DFT results

## gas-phase reaction Hf(NMe2)2(OiPr)2 → Hf(NMe2)2(OiPr) + OiPr
a collision-limit estimate on PBE0-D3(BJ) results
remark: not checked against measurements
upper bound on log10(k∞/s⁻¹) at 200 °C: -34.1
upper bound on log10(k∞/s⁻¹) at 300 °C: -24.7
upper bound on log10(k∞/s⁻¹) at 400 °C: -18.1

## gas-phase reaction IrF2 → IrF + F
a collision-limit estimate on CCSD(T)//PBE0-D3(BJ) results
remark: not checked against measurements; spin-orbit coupling is treated only roughly; the program warned about an electronic state
upper bound on log10(k∞/s⁻¹) at 200 °C: -41.0
upper bound on log10(k∞/s⁻¹) at 300 °C: -30.9
upper bound on log10(k∞/s⁻¹) at 400 °C: -23.9

## the gas-phase reaction AlMe2(NEtMe) → AlMe(NEtMe) + Me
a collision-limit estimate on ωB97M(2)//PBE0-D3(BJ) results
remark: not checked against measurements
upper bound on log10(k∞/s⁻¹) at 200 °C: -21.0
upper bound on log10(k∞/s⁻¹) at 300 °C: -14.2
upper bound on log10(k∞/s⁻¹) at 400 °C: -9.4

## gas-phase reaction GeMe3Br → GeMe2Br + Me
a collision-limit estimate on r²SCAN-D4//PBE0-D3(BJ) results
remark: not checked against measurements
upper bound on log10(k∞/s⁻¹) at 200 °C: -14.7
upper bound on log10(k∞/s⁻¹) at 300 °C: -8.9
upper bound on log10(k∞/s⁻¹) at 400 °C: -4.8

## the gas-phase reaction Nb(tBu)F4 → NbF4 + tBu
a collision-limit estimate on PBE0-D3(BJ) results
remark: not checked against measurements
upper bound on log10(k∞/s⁻¹) at 200 °C: -1.0
upper bound on log10(k∞/s⁻¹) at 300 °C: 2.5
upper bound on log10(k∞/s⁻¹) at 400 °C: 5.0

## the gas-phase reaction MoCl(NH2)4 → Mo(NH2)4 + Cl
a collision-limit estimate on r²SCAN-D4//PBE0-D3(BJ) results
remark: not checked against measurements
upper bound on log10(k∞/s⁻¹) at 200 °C: -25.0
upper bound on log10(k∞/s⁻¹) at 300 °C: -18.0
upper bound on log10(k∞/s⁻¹) at 400 °C: -13.0

## gas-phase reaction InMeCl2 → InMeCl + Cl
a collision-limit estimate on ωB97M(2)//PBE0-D3(BJ) results
remark: not checked against measurements
upper bound on log10(k∞/s⁻¹) at 200 °C: -25.3
upper bound on log10(k∞/s⁻¹) at 300 °C: -17.8
upper bound on log10(k∞/s⁻¹) at 400 °C: -12.6

## gas-phase reaction Ta(NEt)(NH2)3 → Ta(NEt)(NH2)2 + NH2
a collision-limit estimate on CCSD(T)//PBE0-D3(BJ) results
remark: not checked against measurements
upper bound on log10(k∞/s⁻¹) at 200 °C: -28.4
upper bound on log10(k∞/s⁻¹) at 300 °C: -20.4
upper bound on log10(k∞/s⁻¹) at 400 °C: -14.8

## gas-phase reaction HfCp2Me2 → HfCp2Me + Me
a collision-limit estimate on r²SCAN-D4//PBE0-D3(BJ) results
remark: not checked against measurements
upper bound on log10(k∞/s⁻¹) at 200 °C: -9.7
upper bound on log10(k∞/s⁻¹) at 300 °C: -4.8
upper bound on log10(k∞/s⁻¹) at 400 °C: -1.3

## gas-phase reaction AsMe2F → AsMe2 + F
a collision-limit estimate on ωB97M(2)//PBE0-D3(BJ) results
remark: not checked against measurements
upper bound on log10(k∞/s⁻¹) at 200 °C: -33.2
upper bound on log10(k∞/s⁻¹) at 300 °C: -24.4
upper bound on log10(k∞/s⁻¹) at 400 °C: -18.3

## gas-phase reaction CoCl2(NH3) → CoCl2 + NH3
a collision-limit estimate on CCSD(T)//PBE0-D3(BJ) results
remark: not checked against measurements
upper bound on log10(k∞/s⁻¹) at 200 °C: 4.0
upper bound on log10(k∞/s⁻¹) at 300 °C: 6.1
upper bound on log10(k∞/s⁻¹) at 400 °C: 7.5

## gas-phase reaction Cu(nacnac)(CNMe) → Cu(nacnac) + CNMe, CNMe: methyl isocyanide, nacnac: N,N'-dimethyl-2,4-pentanediiminato
a collision-limit estimate on ωB97M(2)//PBE0-D3(BJ) results
remark: not checked against measurements
upper bound on log10(k∞/s⁻¹) at 200 °C: -0.6
upper bound on log10(k∞/s⁻¹) at 300 °C: 2.5
upper bound on log10(k∞/s⁻¹) at 400 °C: 4.7

## the gas-phase reaction GeH(NMe2)3 → Ge(NMe2)3 + H
a collision-limit estimate on ωB97M(2)//PBE0-D3(BJ) results
remark: not checked against measurements
upper bound on log10(k∞/s⁻¹) at 200 °C: -20.6
upper bound on log10(k∞/s⁻¹) at 300 °C: -14.1
upper bound on log10(k∞/s⁻¹) at 400 °C: -9.4

## gas-phase reaction AlMe3(NH2Me) → AlMe3 + MeNH2
a collision-limit estimate on ωB97M(2)//PBE0-D3(BJ) results
remark: not checked against measurements
upper bound on log10(k∞/s⁻¹) at 200 °C: 6.2
upper bound on log10(k∞/s⁻¹) at 300 °C: 8.2
upper bound on log10(k∞/s⁻¹) at 400 °C: 9.6

## gas-phase reaction ReCp(CO)2(NH3) → ReCp(CO)(NH3) + CO
a collision-limit estimate on ωB97M(2)//PBE0-D3(BJ) results
remark: not checked against measurements
upper bound on log10(k∞/s⁻¹) at 200 °C: -11.1
upper bound on log10(k∞/s⁻¹) at 300 °C: -5.9
upper bound on log10(k∞/s⁻¹) at 400 °C: -2.4

## gas-phase reaction SeMe → Se + Me
a collision-limit estimate on r²SCAN-D4//PBE0-D3(BJ) results
remark: not checked against measurements
upper bound on log10(k∞/s⁻¹) at 200 °C: -12.1
upper bound on log10(k∞/s⁻¹) at 300 °C: -7.1
upper bound on log10(k∞/s⁻¹) at 400 °C: -3.7

## gas-phase reaction Ti(OMe)3(OSiMe3) → Ti(OMe)3 + OSiMe3
a collision-limit estimate on ωB97M-V//PBE0-D3(BJ) results
remark: not checked against measurements; unsure, as CCSD(T) disagrees
upper bound on log10(k∞/s⁻¹) at 200 °C: -29.0
upper bound on log10(k∞/s⁻¹) at 300 °C: -20.3
upper bound on log10(k∞/s⁻¹) at 400 °C: -14.1

## gas-phase reaction Ru(EtCp)Me(CO)2 → Ru(EtCp)(CO)2 + Me
a collision-limit estimate on PBE0-D3(BJ) results
remark: not checked against measurements
upper bound on log10(k∞/s⁻¹) at 200 °C: -6.1
upper bound on log10(k∞/s⁻¹) at 300 °C: -1.8
upper bound on log10(k∞/s⁻¹) at 400 °C: 1.2

## gas-phase reaction W(CO)5(PH3) → W(CO)4(PH3) + CO
a collision-limit estimate on ωB97M-V//PBE0-D3(BJ) results
remark: not checked against measurements
upper bound on log10(k∞/s⁻¹) at 200 °C: -1.6
upper bound on log10(k∞/s⁻¹) at 300 °C: 2.0
upper bound on log10(k∞/s⁻¹) at 400 °C: 4.5

## gas-phase reaction ZnCl2(C2H4) → ZnCl2 + C2H4
a collision-limit estimate on ωB97M-V//PBE0-D3(BJ) results
remark: not checked against measurements; a ligand is only loosely held
upper bound on log10(k∞/s⁻¹) at 200 °C: 12.6

## gas-phase reaction SiMe3(SiH3) → SiMe2(SiH3) + Me
a collision-limit estimate on PBE0-D3(BJ) results
remark: not checked against measurements
upper bound on log10(k∞/s⁻¹) at 200 °C: -20.2
upper bound on log10(k∞/s⁻¹) at 300 °C: -13.4
upper bound on log10(k∞/s⁻¹) at 400 °C: -8.6

## gas-phase reaction SnEt2 → SnEt + Et
a collision-limit estimate on CCSD(T)//PBE0-D3(BJ) results
remark: not checked against measurements
upper bound on log10(k∞/s⁻¹) at 200 °C: -3.9
upper bound on log10(k∞/s⁻¹) at 300 °C: 0.2
upper bound on log10(k∞/s⁻¹) at 400 °C: 3.1

## the gas-phase reaction ZnMe2(NH2Me) → ZnMe2 + MeNH2
a collision-limit estimate on ωB97M-V//PBE0-D3(BJ) results
remark: not checked against measurements; at the collision or kT/h limit
upper bound on log10(k∞/s⁻¹) at 200 °C: 13.0

## gas-phase reaction Si(CH2tBu)(OMe)3 → Si(OMe)3 + CH2tBu
a collision-limit estimate on CCSD(T)//PBE0-D3(BJ) results
remark: not checked against measurements
upper bound on log10(k∞/s⁻¹) at 200 °C: -22.7
upper bound on log10(k∞/s⁻¹) at 300 °C: -15.1
upper bound on log10(k∞/s⁻¹) at 400 °C: -9.7

## the gas-phase reaction SnF3Cl → SnF3 + Cl
a collision-limit estimate on ωB97M(2)//PBE0-D3(BJ) results
remark: not checked against measurements
upper bound on log10(k∞/s⁻¹) at 200 °C: -21.8
upper bound on log10(k∞/s⁻¹) at 300 °C: -15.0
upper bound on log10(k∞/s⁻¹) at 400 °C: -10.3

## gas-phase reaction InCl3(NMe3) → InCl3 + NMe3
a collision-limit estimate on PBE0-D3(BJ) results
remark: not checked against measurements
upper bound on log10(k∞/s⁻¹) at 200 °C: 2.7
upper bound on log10(k∞/s⁻¹) at 300 °C: 5.5
upper bound on log10(k∞/s⁻¹) at 400 °C: 7.4

## gas-phase reaction Zr(NiPr2)(OMe)3 → Zr(OMe)3 + NiPr2
a collision-limit estimate on PBE0-D3(BJ) results
remark: not checked against measurements
upper bound on log10(k∞/s⁻¹) at 200 °C: -17.5
upper bound on log10(k∞/s⁻¹) at 300 °C: -10.9
upper bound on log10(k∞/s⁻¹) at 400 °C: -6.2

## gas-phase reaction SeMe(NEt2) → SeMe + NEt2
a collision-limit estimate on PBE0-D3(BJ) results
remark: not checked against measurements
upper bound on log10(k∞/s⁻¹) at 200 °C: -1.8
upper bound on log10(k∞/s⁻¹) at 300 °C: 1.9
upper bound on log10(k∞/s⁻¹) at 400 °C: 4.4

## gas-phase reaction GeCl4(PMe3) → GeCl4 + PMe3
a collision-limit estimate on CCSD(T)//PBE0-D3(BJ) results
remark: not checked against measurements; at the collision or kT/h limit
upper bound on log10(k∞/s⁻¹) at 200 °C: 13.0

## gas-phase reaction GeCl3(SMe) → GeCl3 + SMe
a collision-limit estimate on ωB97M-V//PBE0-D3(BJ) results
remark: not checked against measurements
upper bound on log10(k∞/s⁻¹) at 200 °C: -13.5
upper bound on log10(k∞/s⁻¹) at 300 °C: -7.9
upper bound on log10(k∞/s⁻¹) at 400 °C: -4.0

## gas-phase reaction In(acac) → In + acac, acac: acetylacetonato
a collision-limit estimate on ωB97M-V//PBE0-D3(BJ) results
remark: not checked against measurements; spin-orbit coupling is treated only roughly
upper bound on log10(k∞/s⁻¹) at 200 °C: -24.0
upper bound on log10(k∞/s⁻¹) at 300 °C: -16.8
upper bound on log10(k∞/s⁻¹) at 400 °C: -11.8

## gas-phase reaction Zn(NiPr2)2 → Zn(NiPr2) + NiPr2
a collision-limit estimate on r²SCAN-D4//PBE0-D3(BJ) results
remark: not checked against measurements
upper bound on log10(k∞/s⁻¹) at 200 °C: -10.6
upper bound on log10(k∞/s⁻¹) at 300 °C: -5.1
upper bound on log10(k∞/s⁻¹) at 400 °C: -1.1